Calculated properties

- monoclinic AuAgTe2 (C2/m): r2SCAN theoretical density 8.472 g/cc, average distance from each atom to its closest neighbor 2.703 Å, lattice parameter a 8.322 Å, lattice constant b 4.045 Å, unit-cell edge length c 7.132 Å, β angle of the conventional unit cell 113.9 °
- orthorhombic PtPdNb (Imm2), keeping the NbCoPd lattice: PBEsol electronic DOS in a window of about ±0.2 eV centered on the Fermi energy 0.570 states/eV per atom, average Fermi velocity 4.269 10⁵ m/s
- cubic Rh4YCa (F-43m): PET-OMAD-S (machine-learned potential) arithmetic mean of the Voigt and Reuss shear moduli 64.42 GPa, aggregate Young's modulus Y (VRH) 169.3 GPa, elastic constant C11 219.2 GPa, elastic constant C12 117.5 GPa, elastic constant C44 75.48 GPa, largest normal-mode wavenumber at the simulation cell's Brillouin-zone center 270.3 cm⁻¹
- YSH (P-6m2), +1.6% biaxial strain in the (11-20) plane: HSE06 calculated E_g 2.67 eV
- monoclinic ordered Sr0.2Ca0.8O (C2/m), +0.8% biaxial strain parallel to (001): PBEsol E_strain 1.293 meV/atom, average in-plane stress (σ_xx + σ_yy)/2 (tensile > 0) 1.797 GPa
- tetragonal ZnHg2MgS4 (I-42m): r²SCAN+rVV10+SOC formation energy from the elements -0.81 eV atom⁻¹
- In3Ga (Pm-3m): r2SCAN (remark: doubtful: the k-mesh, or the interpolation on it, may be too coarse) electronic DOS in a window of about ±0.2 eV centered on the Fermi energy 0.520 states/eV per atom, average Fermi velocity 11.59 10⁵ m/s
- monoclinic Ag2B2STe2Se (C2): PBEsol average electron effective mass 0.23 m0
- half-Heusler ZnLiSb: DD-r²SCANH calculated direct gap E_g,dir 1.535 eV
- Ag2HfWO6 (R-3): r2SCAN (remark: doubtful: two programs disagree under PBEsol) lowest zone-center optical phonon frequency (negative if imaginary) 70.85 cm⁻¹
- tetragonal ZnCuAgSiSe4 (I-4): HSE06 lattice parameter a 5.722 Å, unit-cell edge length c 11.24 Å, theoretical density 5.241 g/cc, average distance from each atom to its closest neighbor 2.383 Å, mean Se–neighbor distance (4 nearest neighbors) 2.468 Å
- tetragonal AgMgY4 (P4/mmm): PBEsol average volume per atom 27.0 Å^3/atom
- trigonal TiCdSO6 (P312): PET-OMAD-S+D3(BJ) (machine-learned potential) bulk modulus 147 GPa
- orthorhombic TlRb2SbO4 (Imm2), keeping the Rb2TlPO4 lattice: r2SCAN (remark: without LO-TO splitting) ω_max(Γ) 800 cm⁻¹
- MgCd2F6 (P-31m): PBEsol low-frequency dielectric constant 7.2
- tetragonal EuGe2 (I4/mmm): PET-OMat-S (machine-learned potential) (remark: without LO-TO splitting) ω_max(Γ) 243 cm⁻¹
- LiCd2AlO4 (I-42m), on the lattice of LiZn2AlO4: PBEsol low-frequency dielectric constant 7.5
- orthorhombic LuLaO3, uniaxial ε_[100] = +2%, ε_⊥ = 0: HSE06 calculated E_g 6.25 eV [experiment: unstrained LuLaO3 (perovskite, Pnma): optical gap 5.6 eV]
- cubic ordered W3Ge0.5Si0.5 (Pm-3): r2SCAN average volume per atom 15.1 Å^3/atom
- CoPdGe4 (R-3m), -1% biaxial strain in the (0001) plane: r2SCAN electronic DOS in a window of about ±0.2 eV centered on the Fermi energy 0.327 states/eV per atom, E_strain 0.491 meV/atom, average in-plane stress (σ_xx + σ_yy)/2 (tensile > 0) -0.017 GPa
- monoclinic ordered AlP0.625Sb0.375 (Pm): LDA (remark: doubtful: it includes the strain energy of another functional's geometry) formation energy from the elements -0.41 eV atom⁻¹
- Na2AgScCl6 (R-3): PBEsol bulk modulus 32 GPa
- tetragonal SnPt8 (I4/mmm): HSE06 calculated E_g 0.00 eV
- tetragonal Zn2YGe (P4/mmm): PBEsol θ_D^el 355.2 K